ordered Zr$_{0.5}$Ti$_{1.5}$Pd [No. 38] by LDA → DOS within ~0.4 eV of E$_{F}$ 0.824 states/eV per atom